HF/HCl cleavage of the Si-O bond in Si(OH)F2-OH in water (reactants plus 3 explicit H2O, preformed etchant complex conc. 1 M, associative mechanism) was studied in LC-ωPBE-D3(BJ)/SMD//B3LYP-D4 (remark: this method missed its lab check), where its ΔG‡ at 25 °C (maximum rise in G from the reactants or any prior minimum) equals 45.1 kJ mol⁻¹ and its log10(k_Eyring/s⁻¹) per bond at 25 °C with 1 mol/L pre-associated etchant equals 4.9. Ru (hcp) sigma-7 (21-30)[0001] symmetric tilt boundary containing Y (replacing Ru at the most open boundary site, coverage of one solute atom per 0.61 nm²) was studied in r²SCAN (remark: this method missed its lab check), where its ΔE_seg (bulk Ru substitutional reference, negative = exothermic segregation) equals -3.28 eV. Within GGA-PBEsol, the (101) twin boundary in MnP-type NiSi with interstitial O (1.01 nm² per solute atom) (remark: not checked against measurements; the fracture surfaces are metastable) is found to have a ΔW_sep per solute atom (Rice-Wang), as-cleaved solute site, negative for embrittlement of -0.37 eV. a free-standing Hf0.5Zr0.5O2 slab (parent phase: polar orthorhombic Pca21, orientation: (010), cation layers: 6) ([001] polar axis, Hf and Zr on alternating atomic planes, H2O adsorbed on both surfaces at 2 per 27 Å² each) was studied in r2SCAN on r2SCAN+rVV10 geometries (remark: the same calculation in r2SCAN+rVV10 missed its lab check), where its surface formation energy (mean of both faces, relative to the crystal and free H2O at 0 K) equals -0.17 J m⁻². Within r²SCAN, an O atom (bonded to 1 In and 3 Zn; 3.69 Å from the defect) at an O vacancy holding one H (charge +1; as H on metal; the missing O was bonded to 4 Zn; nearest metals Zn at 1.9 Å, Zn at 2.0 Å, Zn at 2.0 Å, Zn at 3.0 Å and Zn at 3.5 Å) in a-In-Zn-O (cation ratio In:Zn = 1:3) (remark: such values missed their lab check; a learned potential made the glass) is found to have a C_Q (e²qQ/h) of ¹⁷O of 3.09 MHz and a quadrupole asymmetry parameter η of 0.67. Within dielectric-dependent r2SCAN hybrid on r2SCAN geometries, interstitial C at the Frank partial of vacancy type in Si (space group Fd-3m) (Burgers vector 1/3⟨111⟩, line along ⟨110⟩, fault plane (111), core structure: 5/7 ring, with every atom fourfold, one defect per 15.4 Å of line) (remark: the same calculation in r2SCAN missed its lab check) is found to have a dislocation binding energy of the defect with charge 0, positive if attractive of 2.65 eV. Within DD-PBE0 on HSE06 geometries, the Sc_{Hf} defect in HfSiO4 (space group I41/amd) (q = 0, S = 1/2, approximately C1 symmetry) (remark: a lower, rearranged state exists) is found to have a combined contribution of all hafnium atoms to the net spin magnetisation of -0.01 electrons, a combined contribution of all oxygen atoms to the net spin magnetisation of 1.03 electrons, a combined contribution of all scandium atoms to the net spin magnetisation of 0.00 electrons and a combined contribution of all silicon atoms to the net spin magnetisation of -0.01 electrons. Within ωB97M-V//r2SCAN+rVV10, the reaction Sc* + 3 F* + 2 H(Me2amd)(g) → Sc vacancy + ScF(Me2amd)2(g) + 2 HF(g) (Me2amd = N,N'-dimethylacetamidinate) at a top Sc atom (originally bonded to 6 F) on hexacoordinate site on the (100) face of ScF3 (1.62 nm^2 surface supercell) (remark: r2SCAN+rVV10 missed its lab check on which materials etch; includes a rearrangement of the surface; the vacancy's form may be peculiar to r2SCAN+rVV10) is found to have an overall reaction energy per removed atom of 4.95 eV. Within GGA-PBEsol, the band of the C-H stretch of CH3 bonded to Si (one mode per cell) at the reacting site after the step SiMe2(NMe2)2 → SiMe2(NMe2)* + NMe2* on pristine m-HfO2(-111) surface (supercell cross-section 1.3 nm²) (remark: such values missed their lab check in r2SCAN+rVV10; the product may have lower forms) is found to have a harmonic vibrational frequency of 2999 1/cm. Within optB86b-vdW on r2SCAN geometries, the Y_{Ni} defect in Ni2Si (space group Pnma) (lowest-energy inequivalent site, rich limits bounded by the elemental phases or spontaneous vacancy formation, competing compounds not considered) (remark: not checked against measurements) is found to have a defect formation energy of dissolved Y, Ni-rich chemical potentials, bulk Y reference of 1.75 eV and a defect formation energy of dissolved Y, Si-rich chemical potentials, bulk Y reference of 0.95 eV. Within r²SCAN, an In atom (bonded to 6 O; to 5 O without the defect; 2.64 Å from the defect) at interstitial H (charge -1; as a hydroxyl; nearest metals Ga at 2.6 Å, In at 2.6 Å, In at 2.6 Å, Ga at 3.1 Å and In at 3.2 Å) in a-In-Ga-O (cation ratio In:Ga = 1:1) (remark: not checked against measurements; a learned potential made the glass; it may ionize in a larger cell; metals trap two of the electrons, and in HSE06 such forms are almost never as stable as charge +1; includes a lasting rearrangement of the glass; without the cell's charged background, about 0.2 eV higher per unit of positive charge; with the core hole its sign may differ) is found to have an In 1s BE shift (initial state only) vs. mean In BE of the defect-free film of -0.38 eV and an In 1s BE shift (initial state only, same atom, defective minus pristine) of -0.37 eV. Within r2SCAN molecular dynamics, one impact of a neutral 25 eV He atom on bare W(100) slab (projectile launched perpendicular to the surface, aimed to miss one top-layer tungsten atom by 1.21 Å and another by 1.58 Å, 0 K target, depths taken from the highest host atom, negative above it) (remark: one trajectory, not a mean) is found to have an Ek(slab) after 340.9 fs of 6.19 eV. Within r2SCAN+rVV10, the band of the rock of CH3 bonded to Si (the 3rd highest in wavenumber of 3 such; one mode per cell) at the reacting site after the step SiMe3(NMe2) → SiMe3* + NMe2* on clean (111) surface of aluminum (supercell cross-section 1.1 nm²) (remark: such values missed their lab check in r2SCAN+rVV10; the product may have lower forms) is found to have a harmonic vibrational frequency of 664 1/cm and a harmonic frequency with H replaced by D of 499 1/cm. A freestanding 0.66-nm-thick (112)-oriented thin film of NbP (space group I41md) (6 atomic layers thick, different top and bottom surfaces, ordered adsorption of Cl (3.4 atoms/nm²) on the Nb-terminated top only, conduction along [1-10] at 300 K) was studied in RPBE on rescaled r2SCAN geometries (remark: not checked against measurements; functionals differ widely on its moments), where its width-normalised Sharvin conductance GSh/W equals 2.75 G₀/nm, its ballistic Landauer conductance per cross-sectional area G/A equals 0.323 ×10¹⁵ S/m², its ballistic conductance per unit area normalised by its bulk value equals 4.72, its conductivity relative to bulk at the same constant relaxation time equals 1.59, its majority-spin fraction of the ballistic conductance equals 61 % and its ballistic conductance normalised by that of the bare film for the same transport direction equals 0.791. wurtzite AlN with Ca on 16.7% of the cation sites and Zr on 16.7% of the cation sites ((0001) film at +3% biaxial strain, one quasi-random Al32Ca8Zr8N48 cell, uniform polarization reversal through the layered hexagonal structure) was studied in LDA (remark: the same calculation in r2SCAN+rVV10 missed its lab check; real films switch at far lower fields), where its intrinsic coercive field for forward switching, from the steepest slope of the energy path equals 13.6 MV/cm and its ideal coercive field from the steepest point of the switching energy profile, backward equals 13.5 MV/cm. Within ωB97M-V//ωB97X-D3(BJ), the gas-phase transfer of the allyl ligand from CpMo(CO)2(allyl) to SiH(CH3)3, yielding CpMo(CO)2H and Si(CH2CHCH2)(CH3)3 (remark: not checked against measurements) is found to have an enthalpic barrier at 298 K from infinitely separated reactants along the singlet reaction path of 166.0 kJ mol⁻¹. An O atom (bonded to 2 Ga and 1 Zn at 1.81 to 1.98 Å) in amorphous Ga-Zn oxide (Ga:Zn = 1:1) (defect-free, quenched sample 7) was studied in r2SCAN with semicore states (remark: such values missed their lab check; a learned potential made the glass), where its C_Q (e²qQ/h) of ¹⁷O equals -4.55 MHz. An O atom (bonded to 2 In and 2 Zn; 3.42 Å from the defect) at an O vacancy with one H 2.5 Å away (charge -1; as H on metal; the missing O was bonded to 2 In and 2 Zn; the metals nearest to the vacant site are In at 1.6 Å, In at 1.9 Å, In at 2.5 Å, Zn at 2.5 Å and Zn at 2.8 Å) in amorphous mixed oxide of indium, gallium and zinc in the atomic proportions 5:1:6 was studied in LAK on r2SCAN geometries (remark: such values missed their lab check; a learned potential made the glass; it may ionize in a larger cell; metals trap two of the electrons, and in HSE06 such forms are almost never as stable as charge +1; includes a lasting rearrangement of the glass), where its C_Q (e²qQ/h) of ¹⁷O equals 3.58 MHz. the gas-phase ion-pair formation e⁻ + Ta(NtBu)(NMe2) → Ta(NtBu)⁻ + NMe2⁺ (rearranged) + e⁻ was studied in r2SCAN-D4//ωB97X-D3(BJ) (remark: not checked against measurements), where its 0 K thermochemical threshold energy equals 9.12 eV. O transport along the Σ7 symmetric tilt grain boundary of fcc Ir (boundary plane (321), tilt axis [-111]) was studied in r²SCAN (remark: this method missed its lab check), where its ΔE for moving the solute from its most stable bulk Ir site to the segregation site (negative = downhill) equals -1.12 eV. A Ga atom (bonded to 5 O; 2.71 Å from the defect) at an O vacancy holding two H (charge +2; as one H on metal and a hydroxyl; the missing O was bonded to 3 Ga; nearest metals Ga at 1.9 Å, Ga at 2.3 Å, Ga at 2.5 Å, Ga at 2.7 Å and Ga at 2.9 Å) in amorphous Ga2O3 was studied in LAK on r2SCAN geometries (remark: such values missed their lab check; a learned potential made the glass), where its C_Q(⁷¹Ga) equals 20.9 MHz. adsorbed CH3CCH2 splitting into adsorbed CH3C and CH2 on θ-CuAl2(101) (Al/Cu-terminated) was studied in rev-vdW-DF2 (remark: this method missed its lab check), where its ETS − EIS, with the adsorbed reactant as initial state equals 1.54 eV. interstitial hydrogen near the interface of a HfO2 layer on Ga-terminated GaAs(001) (0.1 Å into the GaAs from interface 2, the lower cation-terminated (001) face of GaAs against HfO2, bonded to 1 O at charge +1, bonded to 1 Ga + 1 Hf at charge -1) was studied in HISS (remark: one site in one model; a metastable level in HSE06; the H stays a proton, with its electrons on the stack's own atoms; the same calculation in HSE06 missed its lab check), where its defect transition level (+1/0) above EV of GaAs equals 1.44 eV and its defect transition level (0/-1) above EV of GaAs equals 1.03 eV. The reaction Ga-O + NH3 → Ga-NH2 + H-O of one molecule with one Ga-O bond in InGaZnO4 in the amorphous state (at a representative 1.84 Å Ga–O bond, with the attacked Ga coordinated by 4 O, and the leaving O by 2 Ga and 1 Zn at 111° and 113° to that bond) was studied in PBE0-D3(BJ) on r2SCAN+rVV10 geometries (remark: a learned potential made the glass; the attacked bond doesn't fully break), where its calculated band gap Eg at Γ for the transition structure equals 2.83 eV and its calculated HOMO–LUMO gap of the product cell at Γ equals 2.91 eV. An O atom (bonded to 1 In and 3 Ga; 3.15 Å from the defect) at interstitial H (charge +1; as a hydroxyl; nearest metals Ga at 2.3 Å, In at 2.6 Å, Ga at 2.8 Å, Ga at 2.8 Å and Ga at 2.9 Å) in amorphous mixed oxide of indium, gallium and zinc in the atomic proportions 1:2:1 was studied in HSE06 on r2SCAN geometries (remark: such values missed their lab check; a learned potential made the glass), where its C_Q (e²qQ/h) of ¹⁷O equals 2.54 MHz. Re single atom + V_S(top) in free-standing 1T-PtS2 monolayer (initial adsorption site, atom arriving from below) was studied in r2SCAN+rVV10 (remark: this method missed its lab check), where its atom height above the monolayer mid-plane equals -2.43 angstrom. An O atom (bonded to 4 In; 2.46 Å from the defect) at interstitial H (charge -1; as a hydroxyl; nearest metals Ga at 2.4 Å, In at 2.7 Å, In at 2.7 Å, In at 2.9 Å and In at 3.1 Å) in amorphous In-Ga-Zn oxide (In:Ga:Zn = 4:1:1) was studied in LAK on r2SCAN geometries (remark: such values missed their lab check; a learned potential made the glass; metals trap two of the electrons, and in HSE06 such forms are almost never as stable as charge +1; includes a lasting rearrangement of the glass), where its C_Q (e²qQ/h) of ¹⁷O equals 2.58 MHz. Within rev-vdW-DF2, the band of the O-H stretch of weakly hydrogen-bonded OH bonded to Si (the higher in wavenumber of 2 such; 2 modes per cell) at the reacting site before the step O-H* + SiH2I2 → O-SiH2I* + HI on α-cristobalite SiO2(101) surface with 4.9 single silanol groups per nm² (supercell cross-section 1.6 nm²) is found to have a bond length averaged over the stretching bonds of 0.976 angstrom. Within r2SCAN ΔSCF, an In atom (with a share of the trapped electrons; neighbours O at 2.06, 2.22, 2.23 and 2.37 Å; nearest metal In at 2.93 Å; 1.95 Å from the defect) at an O vacancy holding one H (charge -1; as H on metal; the missing O was bonded to 3 In; nearest metals In at 1.7 Å, In at 1.9 Å, In at 2.3 Å, Zn at 3.0 Å and In at 3.8 Å) in a-In-Zn-O (cation ratio In:Zn = 5:1) (remark: not checked against measurements; a learned potential made the glass; it may ionize in a larger cell; metals trap two of the electrons, and in HSE06 such forms are almost never as stable as charge +1; without the cell's charged background, about 0.2 eV higher per unit of positive charge) is found to have an In 3d core-level binding energy shift relative to the In average in the defect-free film of -0.45 eV. the entrance-channel complex of the gas-phase Ru(OH)Cl3 + H2O → Ru(OH)2Cl2 + HCl protolysis (calculated as a singlet) was studied in r2SCAN-D4//ωB97X-D3(BJ) (remark: not checked against measurements), where its ΔH_298 with respect to the isolated reactants equals -87.7 kJ mol⁻¹. Within PBEsol on HSE06 geometries, Tc on the Zn site in ZnO (charge +2, spin 1/2, about Cs symmetry, nucleus: Tc with 5 O at 1.84 to 2.15 Å, part of the defect and with the most spin) (remark: not checked against measurements; the ground state is unsure; the sign means little, as η is near 1) is found to have an eQV_zz/h for the technetium-99 nucleus of 62.5 MHz. Within rev-vdW-DF2, atomic S on the Pt(111) surface (2.1 S atoms/nm², most stable site) is found to have a lowest of the three vibrational frequencies of S (host atoms fixed) of 264 1/cm, an intermediate frequency among the three frozen-host vibrational modes of the sulfur atom of 266 1/cm and a vibrational wavenumber of S in the frozen host (highest of its three modes) of 341 1/cm.